- Zn3SO2 (Cmc21), (110) surface, 10.4 Å film: PW91 electron affinity 4.8 eV
- stishovite (SiO₂), (001) slab, 5.4 Å slab: GGA-PBEsol electron affinity 4.0 eV; vs expt.: SiO2 (phase not stated): electron affinity = 0.9 eV